Calculated properties

Zr4SnS8 [R-3m]
functional: r2SCAN+rVV10
minimum anti-site pair energy: 0.67 eV

Li2AgSn [F-43m], (1 1 1) surface
functional: RPBE
CO adsorption energy (RPBE): -0.34 eV

SrCu2GeSe4 [Ama2]
functional: DFT (r2SCAN)
magnetization M: 0.00 μ_B/atom

CdGa4As4S [R3m]
functional: the study of doping limits (r2SCAN, against HSE06's band edges)
n-type Fermi-level pinning position below the conduction band edge: -0.184 eV
p-type doping limit above the VBM: -0.23 eV

LaAg(CO3)2 [C2/c]
functional: r2SCAN+rVV10
magnetization M: 0.00 μ_B/atom

Sc3AuN [Imma], neutral N-site vacancy (V_N), N-rich
functional: DFT (r2SCAN)
defect formation enthalpy ΔHf: 4.53 eV

Ba8AuTa7O16N8 [P4mm], (001) surface
functional: DFT (r2SCAN)
remark: may be polar
surface energy: 0.99 J/m^2

Cu2MgO4 [I41/a]
functional: DFT (r2SCAN)
elastic shear modulus: 71 GPa
Young's modulus: 184 GPa

AgSbTe [Pnma]
functional: r2SCAN+rVV10
heat of formation: -0.01 eV/atom

Sr8Al7 [P2_13], (1 1 0) surface
functional: DFT (r2SCAN)
vacuum work function: 2.47 eV

SrLa3MgAlO8 [Amm2]
functional: DFT (r2SCAN)
average volume per atom: 13.2 Å³/atom

Pb6Se5 [C2/m], (10-1) surface
functional: RPBE
remark: relaxed again to a volume 9% larger than its try's
CO adsorption energy (RPBE): -0.03 eV

RbNaPdSb2 [Cmcm]
functional: r2SCAN+rVV10
heat of formation: -0.50 eV/atom

calcium ferrite-type CaAl2O4 [Pnma]
functional: r2SCAN+rVV10
heat of formation: -3.36 eV/atom
observed: CaAl2O4 (P21/c): formation enthalpy -2321.3 kJ/mol (298 K)

ThTa2O7 [Cmcm]
functional: DFT (r2SCAN)
heat of formation: -3.33 eV/atom

Sr7Zr8Sn(BO3)16 [R-3]
functional: r2SCAN0
heat of formation: -3.16 eV/atom